Calculated properties

CrPHS [R3m]
functional: r2SCAN+rVV10
formation energy per atom: -0.36 eV per atom